Simulation summary

SCAN+rVV10 gives S₅SeSnTi₂ (No. 156) a cell volume per atom of 21.2 Å^3/atom. DFT-HSE06 gives TiCoPtGa (I-4m2) (at 2 GPa) a cell volume per atom of 13.4 Å^3/atom. PET-MAD-S 1.6 (machine-learned potential) gives Li₂MgSe₄Si (No. 82) a formation enthalpy of -1.14 eV/atom. PET-MAD-S 1.6+D3(BJ) (machine-learned potential) gives NaSScTe (No. 9) (remark: without LO-TO splitting) an ω_max(Γ) of 319 cm-1. SevenNet-0 (machine-learned potential) predicts that YHf2N3 (P-3m1) (-1% uniaxial strain along [0001]) (remark: without LO-TO splitting) has an ω_max(Γ) of 431 cm-1. LAK predicts that FeBiTe (P21/c) has a formation enthalpy of 0.45 eV/atom. DFT-PBEsol predicts that GaNZr₃ (No. 63) has a density of states N(E) averaged over approximately E_F ± 0.4 eV of 0.604 states/eV per atom, a shear modulus (VRH average) of 92.77 GPa, an E_Hill of 231.4 GPa, a ν_VRH of 0.247, a polycrystalline longitudinal sound velocity of 6.240 km s⁻¹ and a transverse sound velocity v_t of the polycrystalline aggregate of 3.615 km s⁻¹. r2SCAN+D3(BJ) predicts that Li₂LuSe₄Y (No. 10) (on the lattice of Li2LaYSe4) has an average high-frequency dielectric constant of 5.767 and a n_∞ (orientational average) of 2.401.